First-principles data

formula	symmetry	case	theory	remark	energy of substitution [eV]
Ga3Al5P5Sb3	Pmm2	Si substituting for Al (site 2 of 5), 1 in 10	DFT-r2SCAN	doubtful	1.7